AlMe2Cl adsorbed on Pt(111), with a quarter layer of O in fcc hollows (2×2), coverage 0.94 per nm², reacted: split into AlCH3Cl (on O and Pt) and CH3 (on O), 1 Al-C bond opened / rev-vdW-DF2 (remark: not checked against measurements; counts from the monomer, though the vapour can be largely dimers; other products may be lower) / reactive adsorption energy from the gas (negative if exothermic) -3.26 eV
gas-phase dissociative electron attachment e⁻ + LaCl2(SMe) → LaCl2 + SMe⁻ / r2SCAN-D4//ωB97X-D3(BJ) (remark: not checked against measurements) / thermochemical threshold energy at 0 K 1.92 eV
H atom transfer from adsorbed CHNH to the Si-terminated NiSi2(111) surface, leaving HCN* / optB88-vdW//rev-vdW-DF2 (remark: not checked against measurements) / reaction energy (each species adsorbed separately) 0.28 eV
chlorine-terminated Si(001)-2×1 surface, reaction PH3(g) + Cl* → PH2* + HCl(g) (exchange with a surface group; the two bonds swap partners) at a surface Ge atom next to Si, in-plane supercell area 2.36 nm² / RPBE//r2SCAN+rVV10 (remark: not checked against measurements; includes a rearrangement after desorption) / overall barrier (largest rise from any state to a later one, desorption included) 1.48 eV
Ga-doped 3C-SiC (F-43m) with 6.25% of the Si sites substituted (3.0×10²¹ cm⁻³), regularly spaced neutral dopants, constrained to the pristine r2SCAN cell, no SO coupling / LAK on r2SCAN geometries (remark: the same calculation in HSE06 missed its lab check) / theoretical change in the band gap on doping (between the host-like band edges) -0.018 eV
gas-phase oxidative addition Mo(CH2CHCH2)Cp(CO) + SiH2Cl2 → Mo(CH2CHCH2)(SiH2Cl)CpCl(CO) / PBE0-D3(BJ)//ωB97X-D3(BJ) (remark: the same calculation in ωB97M-V missed its lab check on transition metals' reaction enthalpies) / reaction enthalpy at 298 K -99.9 kJ/mol
C36 NbZn2 (space group P6_3/mmc), r2SCAN-relaxed structure / r2SCAN + SOC / mean Fermi velocity 3.92 ×10⁵ m/s
Rh_3 cluster on α-Al2O3(0001) hydroxylated with 15.3 bridging OH per nm², before reaction with the surface / r2SCAN+rVV10 (remark: this method missed its lab check; the flat form isn't level) / energy of the heaped or upright form less the flat-lying form -0.55 eV
CH3C(CH)CH adsorbate on the Al/Ni-terminated NiAl(110) facet / rev-vdW-DF2 (remark: this method missed its lab check) / formation energy (against CH4(g) and H2(g)) 4.13 eV
zinc-blende GaAs (space group F-43m), Cd on Ga's site, charge -1 / r2SCAN meta-GGA / distance from Cd to As (the 4 nearest As) 2.58 Å / stretching force constant between Cd and As (the 4 nearest As) 5.5 eV/Å²
SiO2 on Si(001), model 3, Si dangling bond (backed by three Si, a centre of the Pb family) with B in place of the Si near the interface, z = 0.9 Å into Si, with z = 0 at interface 1 / r2SCAN meta-GGA (remark: one site in one model; one charge is only metastable; the same calculation in HSE06 missed its lab check) / transition level above valence band of Si (0/-1) 0.79 eV
N on O's site in amorphous In-Ga-Zn oxide (In:Ga:Zn = 1:1:2), at an O site originally bonded to Zn at 1.93 Å, Zn at 2.01 Å, In at 2.08 Å, Zn at 2.11 Å / r2SCAN meta-GGA (remark: a learned potential made the glass; not checked against measurements, and a related check on crystals missed; a single hole may be bound too weakly; one site in one model) / transition level below conduction band (+1/0) 0.57 eV / transition level below conduction band (0/-1) 0.31 eV / transition level above valence band (+1/0) 0.80 eV / transition level above valence band (0/-1) 1.06 eV
amorphous InGaZnO4 of low density (5.24 g/cm³), O atom (bonded to 2 Ga and 1 Zn; 3.85 Å from the defect) at interstitial H (charge +1; as a hydroxyl; nearest metals Ga at 2.4 Å, Ga at 2.5 Å, Zn at 2.9 Å, Zn at 3.1 Å and Ga at 3.2 Å) / r2SCAN meta-GGA (remark: such values missed their lab check; a learned potential made the glass) / quadrupole coupling C_Q of ¹⁷O 4.88 MHz / field-gradient asymmetry η 0.59
amorphous HfO2 surface bearing 6.7 OH groups per nm², reaction [C5H9O2]* + Hf(NMe2)4 → NMe2* + [C5H9O2]Hf(NMe2)3* (Hf(NMe2)4 = tetrakis(dimethylamido)hafnium) at a full inhibitor layer of pivalic acid (bound by tBuCOOH + OH* → C5H9O2* + H2O; 3.3 per nm²), less one molecule per cell,, 1.19 nm² slab cell, gas phase at 10 Pa / transition-state theory on rev-vdW-DF2//r2SCAN+rVV10 (remark: not checked against measurements; from a constrained structure, not a true saddle; in the adsorbed product the ligand only bridges to the surface; one patch of a glass that a learned potential made; the product can fall back, so it assumes a further step that takes 1 s; with estimated vibrations) / log10 of the net rate per site in s⁻¹, ignoring competing reactions (150 °C) -20.1 / log10 of the net rate per site in s⁻¹, ignoring competing reactions (250 °C) -20.2 / log10 of the net rate per site in s⁻¹, ignoring competing reactions (350 °C) -20.3
gas-phase dissociative electron attachment e⁻ + CHF2CH2 → CH2=CF2 + H⁻, parent molecule: 2,2-difluoroethyl radical / ωB97M-V//ωB97X-D3(BJ) (remark: not checked against measurements) / thermochemical threshold energy at 0 K 0.72 eV
Si2N2O/Si(001), Si dangling bond (backed by three Si, a centre of the Pb family) near the interface, 0.8 Å into the Si from interface 1, total charge 0, reaction: Si-H + HF → Si-F + H2 / r2SCAN+rVV10 (remark: one path at one site in one model; an end point may not be fully relaxed; not checked against measurements) / forward barrier 0.34 eV / reverse barrier 1.24 eV / reaction energy (final less initial state) -0.90 eV
gas-phase reaction ReO3Me + NH3 → ReO3(NH2) + CH4 / ωB97M-V//PBE0-D3(BJ) (remark: not checked against measurements; the barrier from the reactants' complex may be much higher) / activation enthalpy at 298 K (one step, from separated reactants) 177.3 kJ/mol / Gibbs energy of activation at 298 K and 1 bar (one step, from separated reactants) 219 kJ/mol / Gibbs energy of activation at 500 K and 1 bar (one step, from separated reactants) 249 kJ/mol / Gibbs energy of activation at 700 K and 1 bar (one step, from separated reactants) 277 kJ/mol
zinc blende AlAs, Cl dopant on an As site / r2SCAN with HSE06 band edges / zero phonon line (hole capture at charge 0) 1.40 eV / relaxation energy (hole capture at charge 0) 1.05 eV / mean phonon energy (hole capture at charge 0) 23 meV / lower bound on the Huang Rhys factor (hole capture at charge 0) 46.6 / classical barrier to nonradiative capture (hole capture at charge 0) 0.03 eV
amorphous Ga-Zn-O with Ga:Zn = 1:1, 90 O atoms, pristine, quenched model 1 / r2SCAN with semicore states (remark: such values missed their lab check; a learned potential made the glass) / mean size of the quadrupole coupling C_Q of ¹⁷O (over all) 4.23 MHz / mean size of the quadrupole coupling C_Q of ¹⁷O (over the 55 bonded to 3 metals) 5.09 MHz / mean size of the quadrupole coupling C_Q of ¹⁷O (over the 33 bonded to 4 metals) 2.77 MHz
gas-phase dissociation InMe(NMe2)⁺ → In(NMe2)⁺ + CH3 / ωB97M-V//ωB97X-D3(BJ) (remark: not checked against measurements) / dissociation energy at 0 K 1.58 eV
gas-phase dissociative electron attachment e⁻ + GeCl3(NHMe) → GeCl3 + NHMe⁻ / r2SCAN-D4//ωB97X-D3(BJ) (remark: not checked against measurements) / thermochemical threshold energy at 0 K 2.75 eV
gas-phase dissociative ionization e⁻ + GeH2(SMe2) → GeH(SMe2)⁺ + H + 2 e⁻ / r2SCAN-D4//ωB97X-D3(BJ) (remark: not checked against measurements) / thermochemical threshold energy at 0 K 9.26 eV
α-Ga2O3 (space group R-3c), interstitial Cu / HSE06 hybrid DFT (remark: a lower state may be missing; less sure for a partly filled d or f shell; the host's gap may be too narrow; this method missed its lab check) / transition level above valence band (+3/+2) 1.12 eV / transition level below conduction band (+3/+2) 3.52 eV / transition level above valence band (+2/+1) 2.80 eV / transition level below conduction band (+2/+1) 1.84 eV
W (110), bare, reaction [S]* + SiH2I2 → I* + [S]SiH2I* at a full inhibitor layer of butanethiol (bound by BuSH → C4H9* + S* + ½ H2; 2.7 per nm²), in-plane cell area 1.48 nm² / rev-vdW-DF2//r2SCAN+rVV10 (remark: not checked against measurements) / transition-state energy (relative to the separated reactants) -0.03 eV / activation barrier (from the adsorbed state) 0.52 eV / reaction energy (from the separated reactants to the adsorbed products) -0.38 eV / reaction energy (from the separated reactants to the separated products) 3.24 eV